First-principles data

1. GaSO3Cl2F (space group P-1, no. 2), element: F, hole: whole: r2SCAN, with a whole hole F K-edge E0 (first inflection, FCH) 688.7 eV, position of the first F K-edge XANES peak (full core hole) 689.1 eV, F K-edge XANES first-peak cross section (full core hole) 1.764 Mb, position of the fluorine K-edge absorption maximum in the full core-hole (FCH) approximation 689.1 eV